DFT results

With HSE, we obtain for an Al atom (bonded to 3 N at 1.86 Å; 2.1 Å from the defect's centre; 4.0 Å into the Al0.25Ga0.75N from the interface at the Ga face (0001) of GaN) at an N vacancy (charge +1; 6.1 Å into the Al0.25Ga0.75N from the interface at the Ga face (0001) of GaN) in a stack of Al0.25Ga0.75N grown pseudomorphically on GaN(0001) (remark: one small model of the interface; the alloy is an ordered stand-in) a q_IAO(Al) in the ground state of 1.00 e.
Calculations on an Al atom (bonded to 4 O at 1.67 to 1.89 Å; 2.7 Å from the defect's centre; 4.1 Å into the amorphous Al2O3 from the interface) at an O vacancy with added N (charge +5; 1.8 Å into the amorphous Al2O3 from the interface) in a stack of amorphous Al2O3 on amorphous InGaZnO4 with HSE (remark: one small model of the interface; includes a wider rearrangement of the stack; an unsure alignment; atoms move off their sites) yield a q_IAO(Al) in the ground state of 1.37 e.